DFT results

Formula  Symmetry  Theory  θD^el [K]
Ag3PtAlGa  Pm  SevenNet-l3i5 (machine-learned potential)  169.4